Calculated properties

Formula	Symmetry	System	Functional	Remark	Result
one Cu adatom on free-standing monolayer 1H-MoS$_{2}$ with one Mo replaced by Re	-	-	rev-vdW-DF2 on r2SCAN+rVV10 geometries	the same calculation in r2SCAN+rVV10 missed its lab check	binding energy (at its deepest site, against the free atom, positive if bound) 1.41 eV; energy relative to the free atom (at the transition state for passing through) 1.92 eV; energy relative to an adatom on the pristine sheet (at its deepest site) -0.06 eV; energy relative to an adatom on the pristine sheet (at the transition state for passing through) 3.28 eV
SiF$_{4}$ on clean amorphous InGaZnO$_{4}$	-	0.86 intact molecules per nm²	r2SCAN+rVV10	one small patch, and a learned potential made the glass	net Bader charge on the adsorbate 0.01 e; vacuum level shift on adsorption 0.50 eV
NH$_{2}$⁻ formation via the gas-phase ion-pair process V(NH$_{2}$) + e → NH$_{2}$⁻ + V⁺ + e	-	-	r2SCAN-D4//ωB97X-D3(BJ)	not checked against measurements	thermochemical threshold energy at 0 K 9.80 eV
CH3CCHN(CH3)CH3* → CH3CCN(CH3)CH3* + H* on Al/Ni-terminated NiAl(110)	-	-	harmonic transition-state theory on rev-vdW-DF2	this method missed its lab check on barriers	log10 of the forward rate constant in s⁻¹ (200 °C) 7.3; log10 of the forward rate constant in s⁻¹ (300 °C) 8.4; log10 of the forward rate constant in s⁻¹ (400 °C) 9.2; log10 of the backward rate constant in s⁻¹ (300 °C, per site at unit coverages) 6.9
single chlorine atom per cell adsorbed on the (110) face of fluorite-phase AuAl$_{2}$	-	surface area per cell: 153 Å²	PBEsol with spin–orbit coupling + Boltzmann transport	the same calculation in r2SCAN missed its lab check on pure metals; the bare face reconstructs in this cell	diffuseness 1 - p of electron scattering (share of drift momentum lost, 0 if specular) 0.378; added resistivity times thickness per surface of a thick film (averaged over current directions) 7.54 μΩ cm nm; added resistivity times thickness per surface of a thick film (current along [1-10]) 6.00 μΩ cm nm; added resistivity times thickness per surface of a thick film (current along [001]) 9.16 μΩ cm nm; diffuse-scattering cross-section per defect 16.4 Å²; rise in resistivity times thickness over the clean surface's, scaled to one defect per nm² 3.26 μΩ cm nm
extra Ga atom in organosilicate glass (SiCOH) with CH$_{2}$ as a quarter of its bridges	-	defect charge +1, ensemble average over cells	r²SCAN	the glass is a bond-switching model	Bader charge of Ga (at the transition state of migration) 0.84 e; net spin moment (at the transition state of migration) 0 μB; distance from Ga to its nearest atom (at the transition state of migration) 2.28 Å; strain energy of the glass (at the transition state of migration) 0.51 eV
monoclinic As$_{2}$Se$_{3}$	P2$_{1}$/c	O substituting for Se (O$_{Se}$), 4e position, CN = 2 (As), average neighbour distance 2.41 Å	r2SCAN+rVV10 with HSE06 band edges	a lower state may be missing; a charge may not be stable; the carriers may be the host's own; a further charge may be stable	lowest stable charge -2 e
SiHCl$_{3}$(a) → SiCl$_{3}$(a) + H(a) on the Si-terminated (112) face of the tetragonal polymorph of MoSi$_{2}$	-	-	r2SCAN+rVV10//rev-vdW-DF2	the same calculation in rev-vdW-DF2 missed its lab check	activation barrier from the adsorbed reactant 0.59 eV; energy of the transition state relative to the gas-phase reactant 0.18 eV